Calculated properties

At the r²SCAN+rVV10 level, the etch step (*Si)(*SiH)2SiF + HF(g) + NH3(g) → (*Si)(*SiH)SiF2 + *SiH2 + NH3(g) (HF breaking the Si-Si chain bond, with NH3 as the proton's relay) on hydrogen-terminated silicon (110) with one Si-H bond per top-layer atom (in-plane cell area of 1.25 nm²) shows an outward dipole difference per cell, μ_final − μ_initial, between the surfaces after and before the step, with any gaseous product desorbed of -0.05 e Å. According to r²SCAN+rVV10, the etch step (*O)4Si + HF(g) + HF(g) → (*O)3SiF + *OH + HF(g) (HF breaking the Si-O back bond, with a second HF as the proton's relay) on bare α-quartz SiO2(0001), closed by siloxane bridges (1.44 nm² cell) has an outward dipole difference per cell, μ_final − μ_initial, between the surfaces after and before the step, with any gaseous product desorbed of -0.10 e Å.